Computed values

Q: What does DFT-PBEsol give for a sheet of TiZr2S6?
A: The electron affinity is 5.60 eV.

Task: estimate the DFT-PBE result for the AlGa2As2Sb (100) surface (Imm2, orthorhombic) (8.4 Å thick layer).
Answer: electron affinity 4.06 eV

Task: estimate the PBE0@PBE result for a (0001) thin film of alumina (approx. thickness 9 Å, Ga instead of the outermost Al).
Answer: electron affinity 1.59 eV

Q: What does HSE06@PBE give for a (001) slab of low cristobalite (silica) (7.1 Å thick layer)?
A: The electron affinity is 4.07 eV.
As measured, SiO2 (amorphous) has an electron affinity of 0.9 eV (298 K).

Q: What does DFT-PBE give for the Nowotny–Juza lithium zinc nitride (110) surface (10.3 Å thick layer)?
A: The electron affinity is 3.04 eV.

Q: What does HSEsol give for the chalcopyrite silver indium selenide (110) surface (I-42d, tetragonal) (13.1 Å thick layer)?
A: The electron affinity is 4.60 eV.

Q: What does DFT-PBEsol give for the lithium indium oxide (001) surface (I41/amd, tetragonal) (4.6 Å thick layer)?
A: The electron affinity is 4.66 eV.

Q: What does DFT-PBEsol give for the alpha-germanium telluride (11-20) surface (R3m, rhombohedral) (4.2 Å thick layer)?
A: The electron affinity is 4.10 eV.
In experiments on GeTe (R3m), the electron affinity is 4.2 eV (2e+20 carriers per cm³, from Al-Al2O3-GeTe junction, tunnelling).